| Crystal | Case | Theory | Remark | Result |
|---|---|---|---|---|
| pristine Ge(100) in the p(2×2) buckled-dimer reconstruction after an uptake of 0.8 HCl nm⁻² | recoil ejection of H from the surface, PKA: H with 1 H–Ge bond to the surface, depth from topmost atom: 0.52 Å, direction: outward normal, cell: 1.28 nm², temperature: 0 K | r2SCAN molecular dynamics | this method missed its lab check on differences between elements' cohesive energies | minimum recoil kinetic energy needed to escape the surface 3.19 eV; threshold recoil energy normalized to the frozen-atom removal energy 1.02 |
| TiN(111), with a full layer of O in the places of the next N | recoil ejection of N from the surface, kick along the outward normal to the N atom, which has 6 N-Ti bonds to the surface and lies 2.18 Å below the highest atom, 0.93 nm² cell at 0 K | r2SCAN molecular dynamics | not checked against measurements; it probably has to squeeze past another atom | minimum recoil kinetic energy needed to escape the surface 17.8 eV; threshold recoil energy normalized to the frozen-atom removal energy 2.19 |
| (1̄11) facet of monoclinic HfO₂, bare before replacement of O by 2 Cl at 5.3 nm⁻² | recoil ejection of HfCl3 from the surface, HfCl₃ recoiling as a unit along the outward normal, bound to the surface by 3 Hf–Cl bonds, its Hf initially 1.59 Å below the uppermost atom, 1.31 nm² supercell at 0 K | r2SCAN molecular dynamics | not checked against measurements; may be off, as the trajectory didn't conserve energy well; the threshold for a recoil of one of its atoms alone could be quite different | threshold recoil energy at which the Hf leaves as HfCl₄ 1.62 eV |